4H-SiC, complex of an Al substitutional on Si and a vanadium substitutional on Si, 4H polytype, charge -1, spin 1/2, on the hexagonal site of Si and the quasi-cubic site of Si, about Cs symmetry by r2SCAN on HSE06 geometries -> net spin on all the Al atoms 0.00 electrons, net spin on all the C atoms -0.06 electrons, net spin on all the Si atoms 0.08 electrons, net spin on all the V atoms 0.98 electrons
SnO₂ (tin oxide) (space group P4₂/mnm, tetragonal), rutile-type structure, in shear on (010) along [001], other stresses relaxed by DFT-PBEsol -> true shear stress (at 42% shear strain) 20.9 GPa, true shear stress (at 45.5% shear strain) 20.9 GPa, true shear stress (at 49% shear strain) 20.2 GPa
LiF (lithium fluoride) (space group Fm-3m, cubic), in tension along [100], other stresses relaxed by DFT (r2SCAN) (remark: past the first instability in r2SCAN) -> true tensile stress (at 10% tensile strain) 6.67 GPa, true tensile stress (at 12.5% tensile strain) 7.38 GPa, true tensile stress (at 15% tensile strain) 7.55 GPa, true tensile stress (at 17.5% tensile strain) 7.70 GPa, true tensile stress (at 20% tensile strain) 7.68 GPa, true tensile stress (at 22.5% tensile strain) 7.43 GPa
RuTi intermetallic (space group Pm-3m, cubic), vacancy-mediated migration of Re, on Ti's site, paired with a vacancy of Ti by RPBE on r2SCAN geometries (remark: not checked against measurements; may not be converged with the cell's size) -> solute-vacancy binding energy (positive if they attract) 0.29 eV